Calculated properties

Compound	Space group	System	Theory	Remark	Result
CoNiSi2As2	No. 160	under +1.2% shear between [1-100] and [11-20]	PBE	-	calculated band gap 0.00 eV
ZnBi2Te4	-	sheet, +1.2% biaxial strain in its plane	PBE	-	calculated band gap 0.68 eV
Ti2MoN3	No. 71	pressurized to 12 GPa	PBE+SOC	-	electronic density of states near the Fermi level (within about 0.2 eV) 0.431 states/eV per atom
Al3Ta3N8	No. 166	-	PBE	-	calculated band gap 1.36 eV
Ga3AlPAs3	No. 8	-	PBE	-	volumetric mass density 4.450 g/cm^3; avg. NN distance r_NN 2.437 Å; a 13.33 Å; lattice parameter b 4.019 Å; unit cell dimension c 6.960 Å; angle between the a and c axes of the conventional cell 100.0 degrees
AgBiF4	No. 65	-	r2SCAN	-	ΔH_f -2.00 eV atom⁻¹
delta′-NbN	No. 194	-1% isotropic strain within the (11-20) plane	r2SCAN	-	D(E_F) 0.174 states/eV per atom; Fermi velocity averaged over the Fermi surface 4.866 10⁵ m/s
NaLaTiNbO6	No. 216	-	SevenNet-0 (machine-learned potential)	-	ΔH_f -2.85 eV atom⁻¹
Nb6AlBi	No. 200	-	PBE	-	electronic density of states near the Fermi level (within about 0.2 eV) 1.279 states/eV per atom
Pb3Ge5	No. 156	-	LDA	doubtful: it includes the strain energy of another functional's geometry	ΔH_f 0.26 eV atom⁻¹
RbF	-	sheet	HSE06@PBE	-	CBM depth below vacuum 0.70 eV
GaAl5PSb4As	No. 6	+0.75% isotropic strain within the (100) plane	PBE	-	orientationally averaged effective hole mass (harmonic average) 0.154 m₀; strain energy 1.049 meV per atom; mean in-plane stress (negative in compression) 0.838 GPa
CdSnZnO3	No. 99	-	rev-vdW-DF2	-	electronic density of states near the Fermi level (within about 0.4 eV) 0.141 states/eV per atom
RhCuAl4	No. 123	-	PBEsol	-	a 4.242 Å; unit cell dimension c 5.447 Å; volumetric mass density 4.648 g/cm^3; avg. NN distance r_NN 2.520 Å
InGaAl2P4	Cm	-	PET-OMat-S (machine-learned potential)	-	ΔH_f -0.46 eV atom⁻¹
Ba4Ti3O10	No. 64	-	r2SCAN	-	calculated direct band gap 2.476 eV